With rVV10, we obtain for Ti2CSe2 (space group I4/mmm) a ΔHf of -0.66 eV per atom.
Calculations on ZrAgSi2 (space group P4/nmm) with DFT-PBEsol yield a ΔHf of -0.46 eV per atom.
Calculations on montroydite (mercuric oxide) (space group #62) with PBE+D3(BJ) yield a ΔHf of -0.33 eV per atom. Experimentally, HgO (Pnma) has a formation enthalpy of -90.83 kJ/mol (yellow, orthorhombic, 298 K).
Calculations on Co2 Ga1 Nb1 (space group #123) with DFT-PBE yield a ΔHf of -0.19 eV per atom.
Calculations on CdPbAs2 (space group P-4m2) with DFT-PBE yield a ΔHf of 0.02 eV per atom.
Calculations on Mn1 Se3 Th1 (space group #63) with SevenNet-l3i5 (machine-learned potential) (remark: not the ground state) yield a ΔHf of -1.22 eV per atom.
With PET-MAD-S 1.6 (machine-learned potential), we obtain for ZrHfSiGe (space group Pmm2) a ΔHf of -0.52 eV per atom.
With DFT-r2SCAN, we obtain for Heusler LuCu2In (remark: doubtful: it includes the strain energy of another functional's geometry) a ΔHf of -0.34 eV per atom.
Calculations on Li18Ga5Si3 (space group P3m1) with PET-OMat-S (machine-learned potential) yield a ΔHf of -0.25 eV per atom.
With DFT-r2SCAN, we obtain for Hg1 S2 Zn1 (space group #156) a ΔHf of -0.57 eV per atom.
Calculations on In2GaSb3 (space group Imm2) with PBE+D3 (remark: doubtful: it includes the strain energy of another functional's geometry) yield a ΔHf of -0.13 eV per atom.
Calculations on Pb3Si2C3 (space group P3m1) with PET-OMat-S (machine-learned potential) yield a ΔHf of 0.88 eV per atom.